DFT results

entrance-channel complex of the gas-phase InCl2F + HCl → InCl3 + HF protolysis, 2S+1 = 1 by PW6B95-D3(BJ)//ωB97X-D3(BJ) (remark: not checked against measurements) → enthalpy at 298 K relative to the separated reactants -40.9 kJ/mol
an intermediate of the gas-phase ligand exchange TiF4 + TiCl4 → TiClF3 + TiCl3F, singlet, with both the old and the new bonds by ωB97M-V//ωB97X-D3(BJ) (remark: not checked against measurements) → enthalpy at 298 K relative to the separated reactants -8.4 kJ/mol
the reactant complex of the gas-phase protolysis TaH3Cp2 + HBr → TaH3CpBr + CpH, singlet by PW6B95-D3(BJ)//ωB97X-D3(BJ) (remark: not checked against measurements) → enthalpy at 298 K relative to the separated reactants -32.3 kJ/mol
exit-channel complex of the gas-phase MoI4 + SiCl3 → MoI3 + SiCl3I abstraction, quartet PES by PW6B95-D3(BJ)//ωB97X-D3(BJ) (remark: not checked against measurements) → enthalpy at 298 K relative to the separated reactants -106.2 kJ/mol
intermediate of the gas-phase ligand exchange Ru(acac)2(CO)2 + Al(CH3)2Cl → Ru(acac)Cl(CO)2 + Al(acac)(CH3)2, singlet, with both the old and the new bonds; acac: acetylacetonate by ωB97M-V//ωB97X-D3(BJ) (remark: not checked against measurements) → enthalpy at 298 K relative to the separated reactants -94.8 kJ/mol
product complex of the gas-phase ligand exchange Rh(C2H4)2(acac) + Si2H6 → RhH(C2H4)2 + CH3C(O)CHC(CH3)OSiH2SiH3, singlet; acac: acetylacetonate by ωB97M-V//ωB97X-D3(BJ) (remark: not checked against measurements) → enthalpy at 298 K relative to the separated reactants -101.5 kJ/mol
entrance complex for the Al(CH2)(CH3)Cl + HBr abstraction channel of the gas-phase Br + Al(CH3)2Cl reaction, multiplicity = 2 by r²SCAN-D4//ωB97X-D3(BJ) (remark: not checked against measurements) → enthalpy at 298 K relative to the separated reactants -145.6 kJ/mol
the reactant complex of the gas-phase oxidative addition Rh(hfac)(CO)2 + N2H4 → Rh(hfac)(NH2)2(CO)2, singlet; hfac: hexafluoroacetylacetonate by PBE0-D3(BJ)//ωB97X-D3(BJ) (remark: not checked against measurements) → enthalpy at 298 K relative to the separated reactants -31.0 kJ/mol
the reactant complex of the gas-phase ligand exchange MoHCl3 + SiH4 → MoH2Cl2 + SiH3Cl, triplet by ωB97M-V//ωB97X-D3(BJ) (remark: not checked against measurements) → enthalpy at 298 K relative to the separated reactants -11.5 kJ/mol
the reactant complex of the gas-phase protolysis MoOCl3 + HN(CH3)2 → MoO(N(CH3)2)Cl2 + HCl, doublet by PW6B95-D3(BJ)//ωB97X-D3(BJ) (remark: not checked against measurements) → enthalpy at 298 K relative to the separated reactants -143.2 kJ/mol
reactant complex of the gas-phase oxidative addition Rh(Me-amd)(CO)2 + SiH2Cl2 → Rh(Me-amd)(SiH2Cl)Cl(CO)2, singlet; Me-amd: N,N'-dimethylacetamidinate by ωB97M-V//ωB97X-D3(BJ) (remark: not checked against measurements) → enthalpy at 298 K relative to the separated reactants -29.7 kJ/mol
post-reaction complex for the gas-phase ligand metathesis Rh(CH3)Cl2 + Al(CH3)3 → Rh(CH3)2Cl + Al(CH3)2Cl, in the S = 1 spin state by ωB97M-V//ωB97X-D3(BJ) (remark: not checked against measurements) → enthalpy at 298 K relative to the separated reactants -203.5 kJ/mol